Calculated properties

With PBEsol at r2SCAN's lattice, we obtain for a B_{C}-H_{i} pair in 3C-silicon carbide (3C structure, 0 charge state, C2v site symmetry) a B–H bond length at the defect of 1.202 Å.